Simulation summary

compound; space group; case; method; remark; specific surface energy [J/m²]
barium zinc oxide Ba3ZnO4; R-3c, no. 167; (11-20) facet; r2SCAN; -; 0.8
WNi2 intermetallic; Immm, no. 71; (015) facet, no spin; r2SCAN; -; 3.1
La2W2O9; P-1; (001) surface; r2SCAN; -; 0.6
YBiO3; R3c; (11-20) surface; r2SCAN; perhaps lowered by a distortion; 0.9